First-principles data

Calculations on V4Co4SiGe3 (#215) with TASK yield an orientationally averaged effective hole mass (harmonic average) of 1.284 m_e. Calculations on In4N2PAs (#82) with HSEsol yield an average volume per atom of 19.9 A^3/atom. Calculations on Al2PAs (#166) with PBEsol yield a second-order elastic constant C13 of 34.69 GPa, a second-order elastic constant C33 of 157.6 GPa, a second-order elastic constant C44 of 30.56 GPa, a polycrystalline Poisson's ratio ν (Hill average) of 0.273, an empirically predicted hardness HV of 5.769 GPa and a longitudinal wave velocity of the polycrystalline aggregate of 6.413 km/s. With HSE06, we obtain for intermetallic Mo2RhPt (#47) (remark: without LO-TO splitting) an ω_max(Γ) of 234 cm-1. With r2SCAN+rVV10, we obtain for LaHgSbO (#129) a computed band gap of 0.00 eV. Calculations on wurtzite magnesium telluride (#186) (+3% (0001) biaxial strain) with LAK yield a strain energy per atom of 13.08 meV/atom and an average of the two in-plane principal stresses (tension taken as positive) of 1.954 GPa. Calculations on intermetallic MgSc3Pt2 (#123) with PET-MAD-S 1.6 (machine-learned potential) yield a second-order elastic constant C44 of 50.97 GPa, a polycrystalline Poisson's ratio ν (Hill average) of 0.313, a longitudinal wave velocity of the polycrystalline aggregate of 4.061 km/s, a shear sound speed (polycrystalline) of 2.117 km/s and a θD from the mean sound velocity of 263.1 K. Calculations on Au2ZrCl6 (gold zirconium chloride) (#164) with SCAN yield an average volume per atom of 34.2 A^3/atom. With r2SCAN, we obtain for InAl3P3Sb (#25) (remark: doubtful) an orientationally averaged effective hole mass (harmonic average) of 0.288 m_e. With LDA, we obtain for Si2SnGe (#9) a maximum zone-centre phonon frequency ω_max of the modelled cell of 490.1 cm-1. With MS-B86bl, we obtain for intermetallic BaY (#194) a formation energy of 0.32 eV atom⁻¹. Calculations on intermetallic Ag3Pt (#139) with r2SCAN yield a ρ(300 K) of 2.6 μΩ·cm. With PET-OMat-S (machine-learned potential), we obtain for Zr2Pt2GaSb (I-42d) a GH of 61.52 GPa, a Young's modulus (Voigt–Reuss–Hill average) of 160.3 GPa, a second-order elastic constant C11 of 206.5 GPa, a second-order elastic constant C12 of 102.3 GPa, a second-order elastic constant C13 of 100.5 GPa and a second-order elastic constant C33 of 201.4 GPa. With PBEsol, we obtain for Li4TiSnN4 (lithium titanium tin nitride) (#12) a formation energy of -0.72 eV atom⁻¹. With PET-MAD-S 1.6 (machine-learned potential), we obtain for intermetallic Ag2Ir5 (#139) a second-order elastic constant C44 of 97.42 GPa, a polycrystalline Poisson's ratio ν (Hill average) of 0.270, a longitudinal wave velocity of the polycrystalline aggregate of 4.244 km/s, a shear sound speed (polycrystalline) of 2.382 km/s and a θD from the mean sound velocity of 319.4 K. Calculations on AlY2LuO6 (aluminum yttrium lutetium oxide) (#156) with HSE06 yield a theoretical density of 6.458 g cm⁻³, an average nearest-neighbor distance of 2.118 Å, a unit cell dimension a of 3.507 Å, a lattice parameter c of 11.48 Å and an avg. NN distance at the Al site (7 neighbors) of 2.216 Å. With vdW-DF3-opt2, we obtain for ZrWSe4 (zirconium tungsten selenide) (#10) a formation energy of -0.78 eV atom⁻¹. With r2SCAN, we obtain for PbTaO3 (lead tantalum oxide) (#221) a theoretical density of 10.87 g cm⁻³, an average nearest-neighbor distance of 2.195 Å, a unit cell dimension a of 4.054 Å and an avg. NN distance at the Ta site (6 neighbors) of 2.027 Å. Calculations on intermetallic TaMo8 (#139) (under 4.5 GPa) with EAM (force field) yield a lowest q = 0 optical phonon frequency ν_opt (minus sign if imaginary) of 115.0 cm-1. With r2SCAN+D3(BJ), we obtain for VMo2TaS8 (Pmm2) an average volume per atom of 18.1 A^3/atom. Calculations on Mg3ZnO4 (magnesium zinc oxide) (#65) (+2% (001) biaxial strain) with G0W0+BSE yield a 589 nm refractive index with excitonic contributions included of 1.862. Calculations on barium metaniobate (#12) (uniaxial [001] strain of -1.6%) with r2SCAN yield a strain energy per atom of 1.709 meV/atom and a uniaxial stress (tension positive) of -2.234 GPa. With HSE06, we obtain for LiCuSc2Se4 (lithium copper scandium selenide) (#121) a computed lowest direct bandgap of 2.659 eV. With HSE06, we obtain for intermetallic LaPdAl (#187) (remark: without LO-TO splitting) an ω_max(Γ) of 266 cm-1. With PBEsol, we obtain for HgGa2S2Se2 (#5) (remark: doubtful) a ⟨ε∞⟩ of 7.936 and a directionally averaged long-wavelength refractive index of 2.817. With r2SCAN+SOC, we obtain for BiInF4 (bismuth indium fluoride) (#15) an average volume per atom of 19.5 A^3/atom. With r2SCAN, we obtain for TaWGeSi3 (P4mm) (remark: without LO-TO splitting) an ω_max(Γ) of 388 cm-1. Calculations on titanium monoarsenide (#187) (-2% (0001) biaxial strain) with LDA (remark: without LO-TO splitting) yield an ω_max(Γ) of 304 cm-1. Calculations on Pb6Se4S (C2) with r2SCAN yield a theoretical density of 7.992 g cm⁻³, an average nearest-neighbor distance of 3.003 Å, a unit cell dimension a of 7.320 Å, a cell length b of 12.84 Å, a lattice parameter c of 7.460 Å and a conventional-cell β of 109.4 deg. With PET-OMAD-S (machine-learned potential), we obtain for intermetallic BaPtZn3 (#107) a GH of 19.89 GPa, a Young's modulus (Voigt–Reuss–Hill average) of 53.86 GPa, a second-order elastic constant C11 of 90.41 GPa, a second-order elastic constant C12 of 34.59 GPa, a second-order elastic constant C13 of 54.71 GPa and a second-order elastic constant C33 of 86.12 GPa. With LDA, we obtain for Nb3Se2Te4 (P3m1) a density of electronic states g(E) within roughly 0.2 eV on either side of the Fermi level of 1.017 states/eV per atom. Calculations on Ba5In (P4/mmm) (-1.2% biaxial strain in the (100) plane) with HSE12 yield a lowest q = 0 optical phonon frequency ν_opt (minus sign if imaginary) of 21.67 cm-1.